Computed values

1. ZrLiSiAs [P4/nmm, no. 129]: SevenNet-l3i5 (machine-learned potential) elastic stiffness constant C44 49.81 GPa
2. SrCuN [P6₃/mmc, no. 194]: MACE-MPA-0 (machine-learned potential) elastic stiffness constant C44 43.03 GPa, isotropic Poisson ratio (VRH) 0.284, longitudinal wave velocity of the polycrystalline aggregate 4.734 km/s, isotropic aggregate V_S 2.600 km/s, θ_D^el 346.2 K
3. Ga2AlNP2 [P3m1], on the lattice of In2AlNP2: MACE-MPA-0 (machine-learned potential) elastic stiffness constant C44 30.23 GPa
4. BaSrF₄ [P4/nmm, no. 129]: PBEsol elastic stiffness constant C44 28.17 GPa, isotropic Poisson ratio (VRH) 0.310, longitudinal wave velocity of the polycrystalline aggregate 4.739 km/s, isotropic aggregate V_S 2.486 km/s, θ_D^el 318.5 K
5. Au₂ScGaO₄ [P3̄m1, no. 164]: PBE elastic stiffness constant C44 25.19 GPa, isotropic Poisson ratio (VRH) 0.349, longitudinal wave velocity of the polycrystalline aggregate 4.776 km/s, isotropic aggregate V_S 2.301 km/s, θ_D^el 324.9 K
6. Ge₇C [R3, no. 146]: SevenNet-l3i5 (machine-learned potential) elastic stiffness constant C44 17.16 GPa
7. Zn3SSeTe [P3m1]: PET-OMat-S (machine-learned potential) elastic stiffness constant C44 22.38 GPa, isotropic Poisson ratio (VRH) 0.290, longitudinal wave velocity of the polycrystalline aggregate 4.202 km/s, isotropic aggregate V_S 2.284 km/s, θ_D^el 261.7 K
8. ZrTiS₄ [P3̄m1, no. 164]: SevenNet-l3i5+D3(BJ) (machine-learned potential) elastic stiffness constant C44 17.07 GPa, isotropic Poisson ratio (VRH) 0.213
9. Ca4ZnO5 [R-3m]: SevenNet-l3i5 (machine-learned potential) elastic stiffness constant C44 49.65 GPa, isotropic Poisson ratio (VRH) 0.338, longitudinal wave velocity of the polycrystalline aggregate 6.553 km/s, isotropic aggregate V_S 3.240 km/s, θ_D^el 457.2 K
10. Al₅P₄As [I4̄, no. 82]: PET-OMat-S (machine-learned potential) elastic stiffness constant C44 58.20 GPa
11. EuCa [P4/mmm, no. 123]: SevenNet-0 (machine-learned potential) (remark: not the ground state) elastic stiffness constant C44 10.12 GPa, isotropic Poisson ratio (VRH) 0.311, longitudinal wave velocity of the polycrystalline aggregate 2.639 km/s, isotropic aggregate V_S 1.383 km/s, θ_D^el 131.3 K
12. TiAgAl2 [R3m]: EAM (force field) elastic stiffness constant C44 20.21 GPa, isotropic Poisson ratio (VRH) 0.365, longitudinal wave velocity of the polycrystalline aggregate 4.774 km/s, isotropic aggregate V_S 2.198 km/s, θ_D^el 285.9 K